Calculated properties

Formula, Space group, Functional, Result
tetragonal Ba₂Cr₂OSe₂F₂, I4/mmm, r2SCAN meta-GGA, mean atomic spin moment of chromium including its induced spin density 3.86 μ_B
monoclinic BiCoF₅, C2/c, r2SCAN+U, mean atomic spin moment of cobalt including its induced spin density 3 μ_B
triclinic Pb₃FeF₉·H₂O, P1̄, r2SCAN+U, mean atomic spin moment of iron including its induced spin density 5 μ_B
monoclinic GdCBr, C2/m, r2SCAN meta-GGA, mean atomic spin moment of gadolinium including its induced spin density 7.04 μ_B